[CoBr(H2O)5]2+ in water, singlet state, octahedral geometry by ωB97M-V/SMD//B3LYP-D4 with 12 explicit outer waters (remark: a species may have a lower form) → net intrinsic atomic orbital charge of the outer-sphere water molecules 0.82 e
aqueous [Ba(C2H3O2)(OH)(H2O)5], dodecahedral, singlet, ligand bound by 2 carboxyl O; ligand, in any protonation state: acetate by ωB97M-V/SMD//B3LYP-D4 with 12 explicit outer waters → net intrinsic atomic orbital charge of the outer-sphere water molecules -0.04 e
aqueous [Au(SO4)2]³⁻, linear, singlet, ligand bound by 2 sulfuryl O; ligand, in any protonation state: sulfate by ωB97M-V/SMD//B3LYP-D4 with 12 explicit outer waters → net intrinsic atomic orbital charge of the outer-sphere water molecules -0.64 e
aqueous [Bi(C2O4)(OH)(H2O)3], pentagonal pyramidal, singlet, ligand bound by 2 carboxyl O; ligand, in any protonation state: oxalate by ωB97M-V/SMD//B3LYP-D4 with 12 explicit outer waters → net intrinsic atomic orbital charge of the outer-sphere water molecules 0.06 e